Crystal; Symmetry; System; Functional; Remark; (+1/0) level relative to the valence band maximum [eV]; (+1/0) level's depth below the conduction band minimum [eV]
silver zinc gallium oxide AgZn₂GaO₄; I4̄2m, tetragonal; Sr_Ag; r2SCAN with HSE06 band edges; further charges may be stable; 1.62; 0.03